Simulation summary

Formula, Symmetry, System, Theory, Adhesion energy per unit area on MgO(001) from r2SCAN DFT [J m-2], W_adh/(2γ_film) on MgO(001) calculated with r²SCAN
Ta2Be, I4/mcm, partner: MgO(001), DFT (r2SCAN), 1.50, 0.24
Ta3W, "Immm, No. 71", "partner: MgO(001), face: (1 1 0)", DFT (r2SCAN), 1.42, 0.22